Computed values

Calculations on a random alloy of BaSi0.5Ge0.5O3 (P212121) with r²SCAN yield a mean atomic volume of 17 Å3/atom.
Calculations on a disordered solid solution of In₂Si₀.₇Ge₁.₃O₇ (C2/m, monoclinic) with r²SCAN yield a mean atomic volume of 13 Å3/atom.
Calculations on V(Y) in orthorhombic CsYCdSe₃ (Cmcm, orthorhombic) with r²SCAN+rVV10 with HSE06 band edges (remark: further charges may be stable) yield a free-to-bound emission linewidth at room temperature (electron capture in charge state -2) of 0.46 eV.
With r²SCAN+rVV10, we obtain for the (001) facet of monoclinic CuSiF₆·4H₂O (P2₁/c, monoclinic) (outermost layer FH₂, subsurface FO, from the bulk band edges) an electron affinity (EA) of 4.5 eV.
With HSE, we obtain for lithium diffusing interstitially in zinc blende AlAs (1+ charge state) an activation energy for 3D migration of 0.67 eV.
Calculations on a disordered solid solution of V₀.₅Rh₁.₅O₃ (R3̄c, rhombohedral) with r²SCAN+U yield an alloy formation energy relative to the end members of 1.0 meV/atom, an enthalpic interaction parameter of 0.013 eV per shared site, a net spin magnetic moment per atom of 0.00 μ_B/atom, a crystal density of 7.23 g/cm3 and a relative excess volume V^E/V_Vegard of -0.1 %.
Calculations on the (0001) surface of 1T-PtS2 (P-3m1) (ending in S over Pt) with r²SCAN+rVV10 yield an E_cleav of 24.2 meV Å⁻² and a tensile surface stress τ averaged over in-plane directions of 0.6 N/m.
Calculations on Si(Be) in tetragonal ZnBeSi₂N₄ (I4̄, tetragonal) with r²SCAN with HSE06 band edges (remark: further charges may be stable) yield a charge-state transition level (2+/0) referenced to the VBM of 4.33 eV and a charge-state transition level (2+/0) under the CBM of 0.46 eV.